DFT results

At the r²SCAN+rVV10 level, one Ar atom in densified a-SiO₂ (at one cell's bottleneck, in a ring of 8 Si and 8 O atoms, centred 1.9 Å from the nearest atom of the undisturbed glass, closest contact Ar to O 2.49 Å, at the transition state) (remark: the glass is a bond-switching model) shows a harmonic wavenumber ν̃ of the highest-frequency guest mode in a rigid glass matrix of 280 1/cm and an ω_harm of the guest (2nd highest mode, fixed host) of 170 1/cm.